First-principles data

Q: What does GGA-PBEsol give for the (110) surface of RuIr2NiAl4 in P4mm (6.3 Å film)?
A: The density of states N(E) averaged over approximately E_F ± 0.2 eV is 0.557 states/eV per atom.

Q: What does HSE06 hybrid DFT give for the (001) surface plane of Ag5Pd4 in I4/mmm (6.0 Å thick layer) (remark: doubtful: the k-mesh, or the interpolation on it, may be too coarse)?
A: The workfunction is 4.64 eV.

Q: What does optB88-vdW give for C5NbTa3V in R3m?
A: The density of states N(E) averaged over approximately E_F ± 0.4 eV is 0.393 states/eV per atom.

Task: estimate the TASK result for Zr4FeAg in P4/mcc.
Answer: density of states N(E) averaged over approximately E_F ± 0.4 eV 0.923 states/eV per atom